DFT results

With MS-PBEl, we obtain for Ti4Mo2NiRh (space group P4/mmm) an electronic density of states near the Fermi level (within about 0.4 eV) of 0.618 states/eV per atom.
With PBEsol, we obtain for a neutral interstitial H atom (H_i) in AuAsTe (space group No. 2) (30-atom supercell) an electronic density of states near the Fermi level (within about 0.4 eV) of 0.336 states/eV per atom.
Calculations on a neutral missing P atom (VP) in BaPdCu5P2 (space group No. 123) (36-atom supercell) with HISS yield an electronic density of states near the Fermi level (within about 0.4 eV) of 0.173 states/eV per atom.
With r2SCAN, we obtain for Ni incorporated on the Pt sublattice (NiPt) in Cu3Au-type PtCu3 (1 out of 8) an electronic density of states near the Fermi level (within about 0.4 eV) of 0.514 states/eV per atom.
With r2SCAN+rVV10, we obtain for a neutral missing Ni atom (VNi) in NbFeNiGa (space group No. 119) (32-atom supercell) an electronic density of states near the Fermi level (within about 0.4 eV) of 0.556 states/eV per atom.
Calculations on Cd incorporated on the Al sublattice (CdAl) in CaZn4Al2 (space group No. 139) (1 out of 8) with HSE06 yield an electronic density of states near the Fermi level (within about 0.4 eV) of 0.321 states/eV per atom.
With PBEsol, we obtain for Li substituting for Cu (site 2 of 2) in Cu3AsSe4 (space group I-42m) (1 in 12) an electronic density of states near the Fermi level (within about 0.4 eV) of 0.383 states/eV per atom.
Calculations on a neutral missing S atom (VS) (site 1 of 3) in Sn4S3Se2Te3 (space group No. 156) (36-atom supercell) with LDA yield an electronic density of states near the Fermi level (within about 0.4 eV) of 0.287 states/eV per atom.